{"compound": "24R-SiC", "space_group": "R3m", "system": "F substituting for C (site 1 of 8), 4.17% F", "method": "r²SCAN", "remark": "doubtful", "calculated largest energy gap near the Fermi level [eV]": 0.687, "measured": "undoped SiC (24R, R3m): band gap 2.73 eV (indirect, exciton energy gap, free-exciton binding energy not added, low temperature, optical absorption and luminescence)"}
{"compound": "KCuS", "space_group": "P63/mmc", "method": "HSE06", "calculated largest energy gap near the Fermi level [eV]": 1.662, "calculated HOMO-LUMO energy gap ΔE_HL [eV]": 1.662}
{"compound": "BaMg2Sb2", "space_group": "C2/c", "system": "neutral O in an interstitial position (O_i), 40-atom supercell", "method": "PBEsol", "calculated largest energy gap near the Fermi level [eV]": 0.961, "calculated HOMO-LUMO energy gap ΔE_HL [eV]": 0.961}
{"compound": "Cd3Zn3S5Se", "space_group": "P1", "system": "Li substituting for Zn (site 1 of 3), 1 in 6", "method": "PBEsol", "calculated largest energy gap near the Fermi level [eV]": 1.311, "calculated HOMO-LUMO energy gap ΔE_HL [eV]": 0.000}
{"compound": "CuPN2", "space_group": "I-42d", "method": "HSE06", "calculated largest energy gap near the Fermi level [eV]": 3.336, "calculated HOMO-LUMO energy gap ΔE_HL [eV]": 3.336}
{"compound": "GaBNP", "space_group": "P3m1", "system": "neutral B on the Ga site (B_Ga), 36-atom supercell", "method": "DD-RSH-CAM", "calculated largest energy gap near the Fermi level [eV]": 1.289, "calculated HOMO-LUMO energy gap ΔE_HL [eV]": 1.289}
{"compound": "ilmenite-type ZnGeO3", "system": "Te substitutional on Zn (Te_Zn), 1 of 8 replaced", "method": "PBEsol", "remark": "doubtful: two programs disagree under PBEsol", "calculated largest energy gap near the Fermi level [eV]": 1.852}
{"compound": "Cd6S4SeTe", "space_group": "R3", "method": "DD-r2SCANH", "calculated largest energy gap near the Fermi level [eV]": 2.144, "calculated HOMO-LUMO energy gap ΔE_HL [eV]": 2.144}
{"compound": "SnSiO3", "space_group": "R-3", "system": "neutral Li in an interstitial position (Li_i), 30-atom supercell", "method": "HSE06", "calculated largest energy gap near the Fermi level [eV]": 2.562, "calculated HOMO-LUMO energy gap ΔE_HL [eV]": 0.000}
{"compound": "BaCoP2O7", "space_group": "P-1", "system": "Ge substituting for P (site 1 of 2), 1 in 12", "method": "r²SCAN", "calculated largest energy gap near the Fermi level [eV]": 1.258, "calculated HOMO-LUMO energy gap ΔE_HL [eV]": 0.029}
{"compound": "Rb2GeF6", "space_group": "P63mc", "system": "neutral Rb interstitial, 36-atom cell", "method": "HSE06", "remark": "doubtful: the moment doesn't fit the electron count, so bands are partly filled on this k-mesh", "calculated largest energy gap near the Fermi level [eV]": 6.704, "calculated HOMO-LUMO energy gap ΔE_HL [eV]": 0.000, "cell spin magnetic moment [μB]": 0.500, "maximum local spin moment [μB]": 0.269}
{"compound": "ZrTe", "system": "neutral Te vacancy (V_Te) in a sheet, 36-atom supercell", "method": "HSE06", "remark": "doubtful", "calculated largest energy gap near the Fermi level [eV]": 0.202, "calculated HOMO-LUMO energy gap ΔE_HL [eV]": 0.202, "cell spin magnetic moment [μB]": 2}
{"compound": "Sc4Al3N7", "space_group": "Cm", "system": "S substitutional on N (S_N) (site 4 of 7), 1 of 21 replaced", "method": "SCAN+rVV10", "calculated largest energy gap near the Fermi level [eV]": 0.967, "calculated HOMO-LUMO energy gap ΔE_HL [eV]": 0.000}
{"compound": "beta-TaNO", "space_group": "P21/c", "method": "HSE06", "calculated largest energy gap near the Fermi level [eV]": 3.115, "calculated HOMO-LUMO energy gap ΔE_HL [eV]": 3.115, "measured": "band gap 2.5 eV"}
{"compound": "FrAt", "space_group": "Pm-3m", "system": "Br substituting for At, 1 in 16", "method": "HSE06", "calculated largest energy gap near the Fermi level [eV]": 3.450, "calculated HOMO-LUMO energy gap ΔE_HL [eV]": 3.450}
{"compound": "GaAl3As4", "space_group": "P3m1", "system": "neutral As vacancy (V_As) (site 4 of 8), 64-atom supercell", "method": "HSE06", "calculated largest energy gap near the Fermi level [eV]": 0.496, "calculated HOMO-LUMO energy gap ΔE_HL [eV]": 0.000, "measured": "undoped Ga0.25Al0.75As (alloy, F-43m): band gap 2.0 eV (300 K, indirect, Schottky barrier photoresponse)"}